Compound  Case  Functional  Remark  Result
β-Si3N4(0001) with 6.0 NH2 and 6.0 NH per nm²  band of the N-H stretch of weakly hydrogen-bonded NH bonded to two Si (one mode per cell) at the reacting site after the step N-H* + Hf(OMe)4 → N-Hf(OMe)3* + MeOH, 1.5 nm² cell  PBEsol  such values missed their lab check in r2SCAN+rVV10; the product may have lower forms  harmonic wavenumber 3363 cm-1
hydroxylated (-111)-oriented monoclinic HfO2 surface with 2.3 × 10¹⁴ terminal and 2.3 × 10¹⁴ bridging OH per cm²  band of the antisymmetric Si-C stretch of CH3 bonded to Si (mixed with the rock of CH3 bonded to Si; 2 modes per cell) at the reacting site after the step O-H* + SiMe3Cl → O-SiMe3* + HCl, 1.3 nm² supercell  rev-vdW-DF2  such values missed their lab check in r2SCAN+rVV10; the product may have lower forms  harmonic wavenumber (intensity-weighted mean) 665 cm-1
α-quartz SiO2(10-10) with 7.6 vicinal silanols per nm²  band of the bend of OH bonded to Hf and Si (mixed with the Si-O stretch of O bonded to Hf and Si; the higher in wavenumber of 2 such; one mode per cell) at the reacting site after the step O-H* + HfCl4 → O-HfCl3* + HCl, 1.3 nm² cell  rev-vdW-DF2  such values missed their lab check in r2SCAN+rVV10; the product may have lower forms  harmonic wavenumber 1077 cm-1
amorphous InGaZnO4 with 6.9 OH per nm²  band of the C-C stretch of CH3 bonded to C (mixed with the rock of CH3 bonded to C; antisymmetric N-C stretch of CH2 bonded to C and N; the higher in wavenumber of 2 such; one mode per cell) at the reacting site before the step O-SiH2(NEt2)* + H2O → O-SiH2(OH)* + HNEt2 (earlier: SiH2(NEt2)2 binds at O-H and loses NEt2 as HNEt2), 1.2 nm² cell  r2SCAN+rVV10  such values missed their lab check in r2SCAN+rVV10; one small patch, and a learned potential made the glass  harmonic wavenumber 1071 cm-1